DFT results

[Meep, on r²SCAN with the gap of HSE06] rubidium cobalt fluoride (Rb2CoF4) [I4/mmm]: extinction ratio of the wire-grid polariser at a wavelength of 248 nm = -0.1 dB, WGP transmittance at 248 nm = 98 %
[DFT-HSE06] BaGe4O9 [P321]: magnetic moment per atom = 0.00 Bohr magnetons per atom